Computed values

With r²SCAN on r²SCAN+rVV10 geometries, we obtain for the adsorbed product of the step O-H* + InMe3 → O-InMe2* + CH4 on hydroxylated α-quartz SiO₂(0001) (9.7 geminal OH/nm²) (coverage 0.70 per nm²) (remark: the product may have lower forms) a change in the vacuum energy level from the adsorbate-free to the adsorbate-covered surface of -0.34 eV.
With r²SCAN on r²SCAN+rVV10 geometries, we obtain for the adsorbed product of the step O-H* + Sb(OEt)3 → O-Sb(OEt)2* + EtOH on hydroxylated α-Al2O3(0001), with 15.3 bridging OH per nm² (coverage 0.73 per nm²) (remark: the product may have lower forms) a change in the vacuum energy level from the adsorbate-free to the adsorbate-covered surface of 0.21 eV.
Calculations on intact adsorbed CoCp(CO)2 on bare GaN(10-10) (coverage 1.01 per nm²) with r²SCAN on r²SCAN+rVV10 geometries yield a change in the vacuum energy level from the adsorbate-free to the adsorbate-covered surface of -0.78 eV.
With r²SCAN on r²SCAN+rVV10 geometries, we obtain for reacted EtOH (split into C2H5O (on Y) and H (on O)) on hydroxylated bixbyite Y₂O₃(111) substrate with 3.1 × 10¹⁴ bridging OH groups/cm² (coverage 0.52 per nm²) (remark: other products may be lower) a change in the vacuum energy level from the adsorbate-free to the adsorbate-covered surface of 0.25 eV.